Calculated properties

With PBEsol on r²SCAN+rVV10 geometries, we obtain for a free-standing (101) film of 8 cation layers cut from polar orthorhombic (Pca21) HfO2 (polar axis c, 1×2 cell, with 1 × (F⁻ added on the positive face and O replaced by F on the negative face) per 73 Å² cell) (remark: not checked against measurements; includes the effect of the field from its faces' net charge) a surface excess energy per unit area, averaged over the top and bottom surfaces and referenced to the crystal and free HF and H2O at 0 K of 1.463 J/m2, an E_rel w.r.t. bulk monoclinic P21/c, HF(g) and H2O(g) at 0 K of 475.5 meV per cation and a ΔE_rxn per surface charge pair for bare slab + HF → modified slab + H2O of -4.603 eV.
With DFT (r2SCAN), we obtain for O substituting for Ru in an off-center position in Ru (P6_3/mmc, #194) (remark: not checked against measurements) a ΔEf relative to the most stable O site of 0.71 eV.